Computed values

Crystal & Symmetry & System & Theory & Remark & Result \\
\hline
La on Si's site near the interface of SiO2 on the polar faces of 4H-SiC & - & 0.9 Å into the 4H-SiC from interface 2, the C face, (000-1), of 4H-SiC against SiO2, at a site bonded to 4 C & HISS & one site in one model; shallow levels aren't counted; includes a wider rearrangement of the stack; its depth differs with its charge & most stable defect charge state at the valence-band edge of 4H-SiC 1 e; equilibrium charge state at EF = EC in 4H-SiC -3 e \\
clean InN(10-10) surface & - & neutral Ca atom on In's site, lateral cell area of 1.61 nm² & RPBE//r2SCAN+rVV10 & r2SCAN+rVV10 missed its lab check; may include the trapping of the dopant's carrier & segregation energy, 6th atomic layer → first (top) atomic layer (negative = favourable) -1.25 eV; segregation energy from the 6th to the 2nd atomic layer, negative if favorable -0.04 eV; ΔE_seg(L6→L3), negative for favourable segregation -0.19 eV; energy change on moving the atom from the sixth to the fourth layer -0.01 eV \\
the aqueous cleavage of the Ta-O bond of TaO(OH)2-OTaO(OH)2 (a cluster model of Ta2O5) by HF & - & 1 further explicit water, etchant at 1 mol/L, a path on which the metal first binds the new group & ωB97M-V/SMD//B3LYP-D4 & this method missed its lab check; the change with temperature is unreliable; the metal has fewer neighbors than in many solids, so may react far more easily than its film; the metal may hold too few waters; ωB97M-V's barriers on metals are below measured ones; forms with a further bridge, which can be much lower, were left out & effective activation Gibbs energy at 80 °C (maximum rise above the lowest preceding minimum, reactants included) 58.7 kJ mol⁻¹; log10(k_Eyring/s⁻¹) per bond at 80 °C with 1 mol/L etchant 4.2 \\
amorphous multicomponent oxide with In, Ga and Zn cations in a mole ratio of 2:1:2 & - & In atom (bonded to 4 O; 3.92 Å from the defect) at interstitial H (charge +1; as a hydroxyl; nearest metals Zn at 2.5 Å, In at 2.6 Å, In at 2.7 Å, Zn at 2.9 Å and In at 3.1 Å) & r²SCAN & such values missed their lab check, which had only other elements; a learned potential made the glass & ¹¹⁵In NQCC (C_Q) -161 MHz; η (EFG) 0.78 \\
Al2O3/GaN(0001) with N_O near the interface & - & 4.6 Å inside the a-Al2O3 layer, measured from interface 2 with the N-face (000-1) of GaN, site bonded to 3 Al atoms & HISS & one site in one model; shallow levels aren't counted & equilibrium trap charge state with the Fermi level at Ev of GaN 1 e; thermodynamically stable charge state at EF = E_CBM in GaN -1 e \\
amorphous multicomponent oxide with In, Ga and Zn cations in a mole ratio of 1:1:4 & - & O atom (bonded to 2 In and 2 Zn at 1.92 to 2.20 Å), no defects, quench #6 & LAK on r2SCAN geometries & such values missed their lab check; a learned potential made the glass & ¹⁷O quadrupolar coupling constant C_Q 1.13 MHz \\
cubic yttrium oxide & - & chlorine at the oxygen position (Cl_O), total spin moment of 0 μB in the +1 charge state and 1 μB in the 0 charge state & HISS & such values missed their lab check & vertical optical ionization energy, electron to the conduction band, initial charge state 0 2.23 eV \\
amorphous InGaZnO4 capped with amorphous HfO2 & - & O atom (bonded to 1 Ga at 1.83 Å and 2 Zn at 1.91 to 1.97 Å; 4.8 Å from the defect's centre; 1.4 Å into the amorphous InGaZnO4 from the interface) at an O vacancy (charge 0; 2.4 Å into the amorphous InGaZnO4 from the interface) in a stack & PBEsol ΔSCF on HSE06 geometries & atoms' shifts narrowly missed their lab check; one small model of the interface; includes a wider rearrangement of the stack; atoms move off their sites & O 1s CLS, screening part (ref. mean line inside defect-free a-InGaZnO4) 0.03 eV \\
Si(110):H (1 H per top Si) & - & etch step (*Si)(*SiH)2Si(NH2) + H2O(g) → (*Si)(*SiH)Si(NH2)(OH) + *SiH2 (H2O breaking the Si-Si chain bond), 1.25 nm² slab model & transition-state theory on r2SCAN+rVV10 & this method missed its lab check on barriers & common logarithm of the rate in s⁻¹ per empty site for crossing the barrier from the gas at 1 Torr and 25 °C -28.3; common logarithm of the rate in s⁻¹ per empty site for crossing the barrier from the gas at 1 Torr and 250 °C -15.4; common logarithm of the rate in s⁻¹ per empty site for crossing the barrier from the gas at 1 Torr and 600 °C -8.4; log₁₀ of the surface reaction rate constant k (s⁻¹) from the adsorbed state at 25 °C -23.1; log₁₀ of the surface reaction rate constant k (s⁻¹) from the adsorbed state at 250 °C -8.7 \\
zirconium silicate & #141 & complex of yttrium at the zirconium position and aluminum at the silicon position (Y_Zr–Al_Si), charge -1, spin 1/2, about Cs symmetry, nucleus: Zr with 8 O at 2.11 to 2.28 Å, 2.28 Å from the atom with the most spin & HSE06 & the isotropic part is numerically unsure by about 3 MHz; the isotropic part lacks core polarization & ⁹¹Zr principal hyperfine coupling constant of smallest magnitude 7.19 MHz; intermediate-magnitude principal value of the ⁹¹Zr hyperfine tensor 7.74 MHz; ⁹¹Zr principal hyperfine coupling constant of largest magnitude 8.66 MHz \\
gallium arsenide & - & complex of oxygen at the arsenic position and magnesium at the gallium position (O_As–Mg_Ga), charge 0, Cs symmetry, local vibrational mode: the highest of 4, shared by the defect's Mg and O & r²SCAN & - & KE(defect O)/KE(mode) 0.78; KE(defect Mg)/KE(mode) 0.20; angle between ⟨111⟩ and the displacement of the defect O atom 21 degrees \\
CuInP2S6-type monolayer of CuBiP2Se6 at the transition state of uniform polarization reversal & - & the polar form is taken with its dipole pointing up, doped by two symmetric gates, carriers at 300 K, atoms held fixed & LDA & not checked against measurements & electronic free energy relative to its polar form with 10×10¹³ holes per cm² -84.14 meV per 10-atom cell; electronic free energy relative to its polar form with 3×10¹³ holes per cm² -6.5 meV per 10-atom cell; electronic free energy relative to its polar form with 1×10¹³ holes per cm² 21.58 meV per 10-atom cell; electronic free energy relative to its polar form with no carriers 36.78 meV per 10-atom cell; electronic free energy relative to its polar form with 1×10¹³ electrons per cm² 39.21 meV per 10-atom cell; electronic free energy relative to its polar form with 3×10¹³ electrons per cm² 38.59 meV per 10-atom cell \\
reaction 5 TiI4(g) + 29/3 SiH3CH3(g) → Ti5Si3(s) + 20/3 SiI3CH3(g) + 13 H2(g) + 3 CH4(g) & - & - & RPBE//rev-vdW-DF2 & this method missed its lab check, putting depositions too far uphill & ΔE_elec of reaction 2.10 eV; reaction free energy at 200 °C with each gas at 1 bar -1.41 eV; reaction free energy at 300 °C with each gas at 1 bar -2.08 eV; reaction free energy at 400 °C with each gas at 1 bar -2.79 eV \\
Ba,Nb-codoped polar orthorhombic Hf0.5Zr0.5O2 (Pca2₁) with 6.25% Ba and 12.5% Nb on the cation sites & - & no applied stress, random alloy modelled by one Hf13Zr13Nb4Ba2O64 SQS, single-domain, axis convention: 1 the longest axis, 3 parallel to P on the fluorite-referenced branch & LDA & not checked against measurements & piezoelectric constant e33 -1.51 C/m²; piezoelectric constant e31 -1.69 C/m²; piezoelectric constant e32 -2.01 C/m²; piezoelectric constant e15 -0.22 C/m²; piezoelectric constant e24 0.69 C/m² \\
aqueous cleavage of the Si-B bond of SiH2(OH)-BH3⁻ (a cluster model of boron-doped silicon) by water (helped by H3PO4) & - & extra explicit H2O: 3, etchant: 1 mol/L, pathway: direct, no adduct & ωB97M-V/SMD//B3LYP-D4 & this method missed its lab check; the change with temperature is unreliable & effective activation Gibbs energy at 80 °C (maximum rise above the lowest preceding minimum, reactants included) 90.3 kJ mol⁻¹; log10(k_Eyring/s⁻¹) per bond at 80 °C with 1 mol/L etchant -0.5; effective activation Gibbs energy at 160 °C (maximum rise above the lowest preceding minimum, reactants included) 105.5 kJ mol⁻¹; log10(k_Eyring/s⁻¹) per bond at 160 °C with 1 mol/L etchant 0.2 \\
amorphous In-Ga-Zn oxide (In:Ga:Zn = 1:4:1) & - & H atom (neighbours Zn at 1.64 Å (which has 3 O), Ga at 1.83 Å (5 O); nearest O at 2.48 and 2.50 Å) at interstitial H (charge -1; as H on metal; nearest metals Zn at 1.6 Å, Ga at 1.8 Å, Ga at 2.4 Å, Ga at 2.8 Å and Ga at 2.9 Å) & r²SCAN & such values missed their lab check, which had only other elements; a learned potential made the glass; usually not the lowest form at this charge; includes a lasting rearrangement of the glass & C_Q(²H) 0.047 MHz; η (EFG) 0.68 \\
lone Ti adatom at a step of V(110) whose edge runs along a close-packed row & - & - & transition-state theory on r2SCAN+rVV10 with PBEsol's prefactor & this method missed its lab check on barriers; the program warned about an electronic state; only a scale, as the barrier is under 3 kT & rate constant k(25 °C) per path for terrace hops 3.7e+11 s⁻¹; rate constant k(100 °C) per path for terrace hops 5.8e+11 s⁻¹; rate constant k(250 °C) per path for terrace hops 9.9e+11 s⁻¹; rate constant k(400 °C) per path for terrace hops 1.3e+12 s⁻¹ \\
amorphous InGaZnO4 capped with amorphous Al2O3 & - & O atom (bonded to 3 Al at 1.78 to 1.84 Å; 2.4 Å from the defect's centre; 5.3 Å into the amorphous Al2O3 from the other interface) at an O vacancy (charge 0; 5.1 Å into the amorphous Al2O3 from the interface) in a stack & PBEsol ΔSCF on HSE06 geometries & atoms' shifts narrowly missed their lab check; one small model of the interface & O 1s binding energy shift relative to the average inside the defect-free amorphous Al2O3 0.07 eV; initial-state contribution to the O 1s core-level shift relative to the mean line position inside defect-free amorphous Al2O3 0.37 eV; O 1s CLS, screening part (ref. mean line inside defect-free a-Al2O3) -0.30 eV \\
Ta(110) with 3.3 F per nm² on its terrace & - & etch step *TaF3 + *F → TaF4(g) (the Ta is an adatom, and takes F from the terrace), 1.23 nm² cell & rev-vdW-DF2//r2SCAN+rVV10 & not checked against measurements; a lower path may exist; its electronic state is in doubt & ETS − EIS 0.75 eV \\
platinum dialuminide & #225 & calcium at the platinum position (Ca_Pt), chemical potentials bounded by the elemental phases or spontaneous vacancy formation, competing compounds not considered & optB86b-vdW on r2SCAN geometries & not checked against measurements & Ca impurity formation energy in the Pt-rich limit, referenced to bulk Ca 3.67 eV; Ca impurity formation energy in the Al-rich limit, referenced to bulk Ca 1.01 eV \\
hydroxylated α-Al2O3(1-102), with 4.1 terminal OH and 4.1 bridging OH per nm², after adsorbing 0.8 HCl per nm² & - & removal of one surface atom as H2O(g), A = 1.22 nm² per surface cell & RPBE//r2SCAN+rVV10 & not checked against measurements; an upper bound; the starting surface has a lower form & energy of removal at the most favourable site found, using surface ligands where any are needed 1.13 eV \\
tetragonal rutile tin dioxide & - & osmium at the tin position (Os_Sn), charge +1, spin 3/2, about D2h symmetry, nucleus: Os with 6 O at 1.96 to 1.98 Å, part of the defect and with the most spin & PBEsol on HSE06 geometries & - & Voronoi atomic spin population ρ 1.877 electrons \\
amorphous multicomponent oxide with In, Ga and Zn cations in a mole ratio of 2:3:1 & - & In atom (with a share of the trapped electrons; neighbours O at 2.12, 2.25, 2.26 and 2.37 Å; nearest metal Ga at 2.51 Å; 3.59 Å from the defect) at interstitial H (charge -1; as a hydroxyl; nearest metals Zn at 2.3 Å, Zn at 2.4 Å, In at 2.6 Å, Ga at 2.6 Å and Ga at 2.7 Å) & LAK ΔSCF on r2SCAN geometries & not checked against measurements; a learned potential made the glass; metals trap two of the electrons, and in HSE06 such forms are almost never as stable as charge +1; includes a lasting rearrangement of the glass; without the cell's charged background, about 0.2 eV higher per unit of positive charge & In 3d core-level binding energy shift relative to the In average in the defect-free film -0.36 eV \\
Ge (Fd-3m) with Be on 0.781% of the Ge sites (3.4×10²⁰ cm⁻³) & - & periodic array of neutral dopants, at the undoped r2SCAN lattice, no spin-orbit coupling, conduction band edge taken at L & LAK on r2SCAN geometries & not checked against measurements & distance of EF below the VB edge 0.306 eV; distance of the Fermi level below the bottom of the conduction band 1.010 eV \\
aqueous-phase [Au(C2H6NO)(H2O)2]2+ & - & square planar, singlet, ligand bound by 1 alcohol O and 1 amine N; ligand, in any protonation state: ethanolamine & ωB97M-V/SMD//B3LYP-D4 with no outer waters & - & partial charge on Au from IAO population analysis 1.45 e; intrinsic atomic orbital charge on the ethanolamine ligand 0.08 e; IAO charge per coordinated H2O (avg.) 0.24 e; IAO charge on the most positive H 0.466 e \\
surface reaction AlH3I* + ZrI3* → ZrHI3* + AlH2I* on an Al-terminated (110) slab of D0_23 ZrAl3 & - & - & rev-vdW-DF2 & this method puts whole depositions too far uphill & ΔE_rxn (species adsorbed separately) -0.67 eV \\
Al(N(CH3)2)3 adsorbed on Al/Sc-terminated Al3Sc(111) precovered with 5.4 I per nm² & - & lateral cell area: 2.03 nm² & optB88-vdW//rev-vdW-DF2 & the same calculation in rev-vdW-DF2 missed its lab check on clean surfaces; the surface itself rearranges; it binds differently on the clean surface & change in adsorption energy relative to the clean surface (positive = weaker binding) 1.07 eV \\
amorphous ternary oxide containing gallium and zinc in a mole ratio of 2 to 1 & - & Zn atom (neighbours O at 1.95, 1.98, 1.98 and 1.98 Å; nearest metal Zn at 2.96 Å; 3.92 Å from the defect) at an O vacancy (charge +1; the missing O was bonded to 2 Ga and 1 Zn; nearest metals Ga at 1.7 Å, Ga at 1.8 Å, Zn at 2.1 Å, Zn at 3.1 Å and Ga at 3.3 Å) & HSE06 on r2SCAN geometries & a learned potential made the glass; this form is never the stable one in HSE06 & s-orbital spin population in the atom's PAW sphere 0.004 electrons; atomic p spin population (PAW sphere) 0.003 electrons; d contribution to the atomic spin moment inside the PAW sphere 0.001 electrons \\
(V_O + N) near the interface of amorphous SiO2 with overlying monoclinic HfO2(001) & - & z = 0.6 Å into amorphous SiO2, with z = 0 at interface 1 & HISS & one site in one model; a metastable level in HSE06; the defect moves or rebonds away from this site; includes a wider rearrangement of the stack; the same calculation in HSE06 missed its lab check & defect level (+1/0) measured from the valence band edge of monoclinic HfO2 3.77 eV \\
ligand-exchange pathway from RuHCl3 + SiH4 to RuH2Cl2 + SiH3Cl in the gas phase & - & - & transition-state theory with Eckart tunneling on PBE0-D3(BJ)//ωB97X-D3(BJ) & not checked against measurements; a ground state's spin is unsure; spin-contaminated; needs a change of spin, so may be far slower; a path in another spin may be far faster & log10 of the HPL rate coefficient (cm³ molecule⁻¹ s⁻¹) on the singlet PES at 100 °C -13.6; log10 of the HPL rate coefficient (cm³ molecule⁻¹ s⁻¹) on the singlet PES at 200 °C -13.5; log10 of the HPL rate coefficient (cm³ molecule⁻¹ s⁻¹) on the singlet PES at 300 °C -13.4; log10 of the HPL rate coefficient (cm³ molecule⁻¹ s⁻¹) on the singlet PES at 400 °C -13.4 \\
aqueous-phase [Fe(C3H4N2)2(OH)(H2O)3]2+ & - & octahedral, sextet, ligand bound by 2 ring N, protonated at ring N ×2; ligand, in any protonation state: imidazole & B3LYP-D4/C-PCM with no outer waters & - & Fe–N_ring bond distance 2.078 Å; Fe–O(hydroxo) bond length 1.847 Å; shortest Fe–OH2 bond length 2.156 Å; maximum Fe–O distance to coordinated water 2.185 Å \\
zirconium disilicide & #63 & iron interstitial defect (Fe_i) & optB86b-vdW on r2SCAN geometries & not checked against measurements & dissolution energy of Fe, referenced to bulk Fe -1.02 eV \\